DFT results

According to r2SCAN+rVV10, NaAgCaCl4 (Imma) has a mean Bader basin volume (Na) of 8.8 Å³, a mean Bader basin volume (Ag) of 24.3 Å³, a mean Bader basin volume (Ca) of 13.1 Å³ and a mean Bader basin volume (Cl) of 33.0 Å³.